First-principles data

We ran DFT-r2SCAN on tetragonal Ir4NiSc5 (P4/mmm, no. 123) and found that its mean Bader basin volume (Sc) is 9.7 Å³, its mean Bader basin volume (Ni) is 19.9 Å³ and its mean Bader basin volume (Ir) is 23.9 Å³.
When monoclinic Zn2Ba3Sb2As2 (C2/m, no. 12) is calculated with r2SCAN+rVV10, the mean Bader basin volume (Ba) is 28.6 Å³, the mean Bader basin volume (Zn) is 17.3 Å³, the mean Bader basin volume (Sb) is 40.4 Å³ and the mean Bader basin volume (As) is 36.4 Å³.
When Ir2S3 (Pbcn) is calculated with DFT-r2SCAN, the mean Bader basin volume (Ir) is 15.6 Å³ and the mean Bader basin volume (S) is 15.9 Å³.
We ran r2SCAN+U on NaLa2WO6 (P21/c) and found that its mean Bader basin volume (Na) is 7.3 Å³, its mean Bader basin volume (La) is 18.4 Å³, its mean Bader basin volume (W) is 9.4 Å³ and its mean Bader basin volume (O) is 13.9 Å³.
When tetragonal Ga4Pd3RhSr2 (P-4m2, no. 115) is calculated with DFT-r2SCAN, the mean Bader basin volume (Sr) is 18.2 Å³, the mean Bader basin volume (Rh) is 21.9 Å³, the mean Bader basin volume (Pd) is 23.3 Å³ and the mean Bader basin volume (Ga) is 16.9 Å³.
When orthorhombic Sn3Au2Ag (Pnma, no. 62) is calculated with DFT-r2SCAN, the mean Bader basin volume (Ag) is 18.8 Å³, the mean Bader basin volume (Au) is 24.5 Å³ and the mean Bader basin volume (Sn) is 22.3 Å³.
We ran r2SCAN+rVV10 on orthorhombic ZnYCsSe3 (Cmcm, no. 63) and found that its mean Bader basin volume (Cs) is 37.4 Å³, its mean Bader basin volume (Y) is 14.9 Å³, its mean Bader basin volume (Zn) is 14.3 Å³ and its mean Bader basin volume (Se) is 37.0 Å³.
We ran DFT-r2SCAN on hexagonal Rh6MgP4 (P-6m2, no. 187) and found that its mean Bader basin volume (Mg) is 5.8 Å³, its mean Bader basin volume (Rh) is 15.0 Å³ and its mean Bader basin volume (P) is 13.8 Å³.
We ran DFT-r2SCAN on tetragonal Pt3FeCa2Ge4 (P-4m2, no. 115) and found that its mean Bader basin volume (Ca) is 13.5 Å³, its mean Bader basin volume (Fe) is 14.3 Å³, its mean Bader basin volume (Pt) is 24.9 Å³ and its mean Bader basin volume (Ge) is 17.2 Å³.
When Ag2Mg3F8 (C2/m) is calculated with DFT-r2SCAN, the mean Bader basin volume (Ag) is 21.4 Å³, the mean Bader basin volume (Mg) is 4.5 Å³ and the mean Bader basin volume (F) is 14.8 Å³.
When monoclinic Cu2LaAs2O4Te2 (C2/m, no. 12) is calculated with DFT-r2SCAN, the mean Bader basin volume (La) is 18.1 Å³, the mean Bader basin volume (Cu) is 14.9 Å³, the mean Bader basin volume (As) is 18.7 Å³, the mean Bader basin volume (O) is 15.0 Å³ and the mean Bader basin volume (Te) is 34.2 Å³.
We ran r2SCAN+U on tetragonal Mo2NpNaO8 (I-4, no. 82) and found that its mean Bader basin volume (Na) is 8.4 Å³, its mean Bader basin volume (Np) is 17.8 Å³, its mean Bader basin volume (Mo) is 9.8 Å³ and its mean Bader basin volume (O) is 14.4 Å³.
When CaPd3V4O12 (R-3) is calculated with r2SCAN+U, the mean Bader basin volume (Ca) is 10.7 Å³, the mean Bader basin volume (Pd) is 13.6 Å³, the mean Bader basin volume (V) is 6.9 Å³ and the mean Bader basin volume (O) is 10.4 Å³.
We ran DFT-r2SCAN on Mg2VRh3 (P4/mmm) and found that its mean Bader basin volume (Mg) is 5.1 Å³, its mean Bader basin volume (V) is 9.5 Å³ and its mean Bader basin volume (Rh) is 22.0 Å³.
When K3Al2(AsO4)3 (Pna21) is calculated with DFT-r2SCAN, the mean Bader basin volume (K) is 20.9 Å³, the mean Bader basin volume (Al) is 3.6 Å³, the mean Bader basin volume (As) is 8.0 Å³ and the mean Bader basin volume (O) is 19.1 Å³.
When orthorhombic FeZr3 (Pnma, no. 62) is calculated with DFT-r2SCAN, the mean Bader basin volume (Zr) is 19.6 Å³ and the mean Bader basin volume (Fe) is 22.0 Å³.
When orthorhombic Zn6AuNi5 (Cmmm, no. 65) is calculated with DFT-r2SCAN, the mean Bader basin volume (Ni) is 12.2 Å³, the mean Bader basin volume (Au) is 18.6 Å³ and the mean Bader basin volume (Zn) is 11.2 Å³.
We ran DFT-r2SCAN on cubic RhCoZrHf (F-43m, no. 216) and found that its mean Bader basin volume (Hf) is 14.1 Å³, its mean Bader basin volume (Zr) is 13.7 Å³, its mean Bader basin volume (Co) is 17.2 Å³ and its mean Bader basin volume (Rh) is 23.0 Å³.
When Cs2SCl6 (Fm-3m) is calculated with r2SCAN+rVV10, the mean Bader basin volume (Cs) is 34.6 Å³, the mean Bader basin volume (S) is 11.8 Å³ and the mean Bader basin volume (Cl) is 29.5 Å³.
When rhombohedral Mg3SnC4O12 (R32, no. 155) is calculated with DFT-r2SCAN, the mean Bader basin volume (Mg) is 4.7 Å³, the mean Bader basin volume (Sn) is 18.1 Å³, the mean Bader basin volume (C) is 2.9 Å³ and the mean Bader basin volume (O) is 13.8 Å³.
When cubic AmNaCs2Br6 (Fm-3m, no. 225) is calculated with r2SCAN+rVV10, the mean Bader basin volume (Cs) is 41.8 Å³, the mean Bader basin volume (Na) is 8.8 Å³, the mean Bader basin volume (Am) is 20.1 Å³ and the mean Bader basin volume (Br) is 41.7 Å³.
We ran r2SCAN+rVV10 on monoclinic IrSnSe3 (P2_1/m, no. 11) and found that its mean Bader basin volume (Sn) is 20.8 Å³, its mean Bader basin volume (Ir) is 17.6 Å³ and its mean Bader basin volume (Se) is 25.5 Å³.
We ran DFT-r2SCAN on Sr3Pt3Zn (Cmcm) and found that its mean Bader basin volume (Sr) is 19.8 Å³, its mean Bader basin volume (Pt) is 31.0 Å³ and its mean Bader basin volume (Zn) is 19.3 Å³.
When tetragonal Mg4CuO5 (I4/mmm, no. 139) is calculated with r2SCAN+U, the mean Bader basin volume (Cu) is 8.5 Å³, the mean Bader basin volume (Mg) is 4.5 Å³ and the mean Bader basin volume (O) is 13.4 Å³.